According to GGA-PBEsol, Ge3Si6C(010) (space group Cm, no. 8) (7.5 Å thick) has a surface energy of 1.36 J/m2. At the PET-OMat-S (machine-learned potential) level, PdIrGe (space group Pm) shows an elastic Debye temperature of 242.1 K. At the GGA-PBEsol level, a thin (10-10)-oriented layer of Ti2Ga (thickness ≈ 8 Å, Tl substituted for the outermost Ga) shows a mean distance to the nearest neighbour of 2.568 Å, a height between the outermost atoms of 7.132 Å and a distance from a replaced site to the nearest atom of the rest of the film of 2.715 Å. At the r²SCAN level, CaMgGe(110) (space group F-43m, no. 216) (14.4 Å thick) shows an ionization potential of 3.72 eV. According to optB88-vdW, an isolated sheet of HfNCl (space group Pmmn, no. 59) (2 monolayers) has a hole mass (harmonic mean over directions) of 0.418 m_e. At the PET-MAD-S 1.6+D3(BJ) (machine-learned potential) level, tellurium substituting for selenium in kieserite-type MgH2SeO5 (site fraction 1/4) shows a substitution energy of 0.20 eV. According to PBE0@PBE, an isolated sheet of HfZrSe4 (space group C2/m, no. 12) (2 monolayers) (remark: doubtful: the step to a band edge, which was taken from another method's bands, may not hold here) has a theoretical smallest direct gap of 1.783 eV. According to GGA-PBEsol, tetragonal Mn2As(001) (space group P4/nmm, no. 129) (6.3 Å thick) has a density of states within about 0.2 eV of the Fermi level of 1.233 states/eV per atom, a spin polarisation near the Fermi level of -26.62 % and a largest spin moment on one atom of 3.280 μB. According to GGA-PBE, a neutral germanium vacancy (site 2 of 15) in Ge15Si (space group P3m1, no. 156) (supercell of 48 atoms) has a mean outward shift of the defect site's first shell of neighbours of -0.603 Å and a largest shift of a host atom of 2.188 Å. At the LDA level, the (10-10) surface of NiPt (space group R-3m) (4.6 Å film) shows a work function of 5.66 eV. At the PET-MAD-S 1.6 (machine-learned potential) level, Li4NCl(11-20) (space group R-3m, no. 166) (3.6 Å thick) shows a surface energy of 0.44 J/m2. At the r²SCAN level, Fe3MnPtNi(110) (space group P4mm, no. 99) (7.2 Å thick) shows a density of states within about 0.2 eV of the Fermi level of 0.742 states/eV per atom, a spin polarisation near the Fermi level of -45.00 % and a largest spin moment on one atom of 3.846 μB. According to GGA-PBEsol, the (11-20) surface of BiFeO3 (space group R3c) (8.2 Å film) (remark: not the ground state) has a magnetic moment of 0.71 μB/atom. According to GGA-PBEsol, a neutral aluminum vacancy in CaAlAs (space group P3m1, no. 156) (supercell of 27 atoms) has a mean outward shift of the defect site's first shell of neighbours of -0.202 Å and a largest shift of a host atom of 0.689 Å. At the GGA-PBE level, Cd3Zn2S3Se2(11-20) (space group R3m, no. 160) (4.1 Å thick) (remark: doubtful: it includes the strain energy of another functional's geometry) shows a surface energy of 0.25 J/m2. According to LDA, an isolated sheet of SnSb2Te4 (space group R-3m, no. 166) (2 monolayers) has a cleavage energy of 0.29 J/m2. At the LDA level, a neutral C vacancy (site 5 of 5) in MoSi4C5 (space group P3m1) (40-atom cell, from the pure elements) (remark: doubtful: it includes the strain energy of another functional's geometry) shows a formation energy of 0.95 eV. At the r2SCAN+D3(BJ) level, Hf2TiS3Se3 (space group Cm, no. 8) shows a lattice constant a of 18.81 Å, a lattice constant b of 3.620 Å, a lattice constant c of 5.993 Å, a density of 6.007 g/cm³, a mean distance to the nearest neighbour of 2.523 Å and a β of the conventional cell of 90.38 °. According to GGA-PBE, NaCl-type MgSe(001) (8.2 Å thick) has a theoretical band gap of 1.87 eV. In experiments on bulk MgSe (zinc blende, F-43m), the band gap is 4.05 eV (300 K). According to GGA-PBEsol, orthorhombic BaCl2(001) (4.7 Å thick) has an electron affinity of 2.08 eV. According to r2SCAN+D3(BJ), an isolated sheet of orthorhombic Bi2Se3 (space group Pnma, no. 62) (layer number N = 1) has an ionization potential of 5.80 eV. At the GGA-PBE level, WMoGeSi3(010) (space group Amm2, no. 38) (9.1 Å thick) shows a density of states within about 0.2 eV of the Fermi level of 0.532 states/eV per atom. At the GGA-PBE level, the (010) surface of Si2N2O (space group Cmc21) (5.5 Å film) shows a surface energy of 1.99 J/m2. According to GGA-PBEsol, cobalt substituting for platinum in half-Heusler YPtBi (site fraction 1/8) has a theoretical gap between filled and empty levels of 0.000 eV.